Calculated properties

Formula, Symmetry, System, Method, Result
Sr2Hf7O16, "R-3, No. 148", at a temperature of 300 K, r2SCAN meta-GGA, median free path (heat carriers) 43 nm; median speed (heat carriers) 3.1 km/s; median lifetime (heat carriers) 13 ps
CaPd3Ti4O12, Im-3, -, r2SCAN meta-GGA, formation energy -2.46 eV/atom